With r2SCAN molecular dynamics, we obtain for the recoil ejection of OH from the surface of hydroxylated m-HfO2 (-111) bearing 2.3 on-top OH/nm² and 2.3 bridge-bonded OH/nm² (8.009 eV of recoil energy imparted along the outward normal to the entire OH moiety, attached via 2 O–Hf bonds with its O lying 1.22 Å beneath the topmost atom, 1.31 nm² simulation cell, 0 K, single run) a vertical displacement of OH at 5.77 fs of 0.54 Å, a vertical displacement of OH at 12.19 fs of 1.06 Å, a vertical displacement of OH at 19.66 fs of 1.56 Å, a vertical displacement of OH at 28.43 fs of 2.06 Å, a vertical displacement of OH at 38.65 fs of 2.54 Å and a vertical displacement of OH at 50.05 fs of 3.01 Å.